We ran r2SCAN+rVV10 on Ge2PbCl7F (Cm, No. 8) and found that its average distance from the Pb site to its first coordination shell is 2.386 angstrom.

When Pb6H18F2N2Pd (C2/m, No. 12) is calculated with r2SCAN+rVV10, the average distance from the Pb site to its first coordination shell is 1.774 angstrom.

When La4AgAuPb4 (Cm) is calculated with DFT (PBEsol), the average distance from the Pb site to its first coordination shell is 2.933 angstrom.

When SrMg5Pb2O (Cm, No. 8) is calculated with DFT (PBEsol), the average distance from the Pb site to its first coordination shell is 3.345 angstrom.

When Ba3Pb2Nb4O15 (P3m1) is calculated with HSE06 hybrid DFT (remark: doubtful: the result may have an error that comes from the set-up or the analysis), the average distance from the Pb site to its first coordination shell is 2.756 angstrom.

We ran r2SCAN meta-GGA on Pb2CPNIBr (Pm, No. 6) and found that its average distance from the Pb site to its first coordination shell is 3.230 angstrom.

When Sr2Pb2Mg2P2BiSb (Cm, No. 8) is calculated with DFT (PBEsol), the average distance from the Pb site to its first coordination shell is 2.761 angstrom.